DFT results

compound & symmetry & system & theory & remark & result \\
\hline
Sn$_{2}$Hg$_{4}$S$_{5}$Te & #156 & at 0.5 GPa & PBE & - & volume 23.5 Å³/atom \\
MnTaB$_{2}$ & #38 & - & PBEsol & - & lattice constant a 3.025 Å; lattice constant b 3.157 Å; lattice constant c 8.142 Å; density 11.00 g/cm³; mean distance to the nearest neighbour 2.035 Å; shortest distance from B to its first shell of neighbours 1.795 Å \\
PbCdTe2 & R-3m & +0.5% biaxial strain in the (11-20) plane & PBEsol & - & density of states within about 0.2 eV of the Fermi level 0.136 states/eV per atom; energy relative to the unstrained cell 0.298 meV/atom; mean in-plane stress, positive in tension 0.376 GPa \\
AlNbTiC & #164 & -0.75% biaxial strain in the (0001) plane & PET-MAD-S 1.6 (machine-learned potential) & - & energy relative to the unstrained cell 1.627 meV/atom; mean in-plane stress, positive in tension -2.492 GPa \\
GaIn$_{6}$As$_{7}$ & #160 & -0.5% biaxial strain in the (0001) plane & LDA & - & volume 26.7 Å³/atom \\
Zr$_{3}$SnPb$_{2}$O$_{9}$ & #123 & - & PBE & doubtful & mean electron mass 0.27 m_e \\
MoReS4 & - & sheet & RPBE & - & work function 4.38 eV \\
GaTlCo$_{4}$Mn$_{2}$ & #166 & - & PET-OMat-S (machine-learned potential) & - & elastic constant C44 66.57 GPa \\